* gallium substituting for hafnium near the interface of amorphous HfO<sub>2</sub> on amorphous InGaZn<sub>4</sub>O<sub>7</sub>, 0.4 Å from interface 2 in a-HfO<sub>2</sub>, coordinated by 7 O: TASK (remark: one site in one model; a metastable level in HSE06; involves a charge at which the stack's own anions bond to each other; the same calculation in HSE06 missed its lab check) (+1/0) charge transition level above the VBM of amorphous InGaZn<sub>4</sub>O<sub>7</sub> 0.93 eV
* nitrogen substituting for oxygen near the interface of amorphous Al<sub>2</sub>O<sub>3</sub> on amorphous InGaZn<sub>4</sub>O<sub>7</sub>, site with 1 Al, 2 Ga and 1 Zn neighbors in amorphous InGaZn<sub>4</sub>O<sub>7</sub>, 1.0 Å away from interface 1: TASK (remark: one site in one model; a metastable level in HSE06; the glass itself may hold the carrier; a nearby site is lower; a lower state of another sort isn't counted; includes a wider rearrangement of the stack; not converged with the cell's size; an unsure charge correction; the same calculation in HSE06 missed its lab check) (+5/+4) charge transition level above the VBM of amorphous InGaZn<sub>4</sub>O<sub>7</sub> 0.60 eV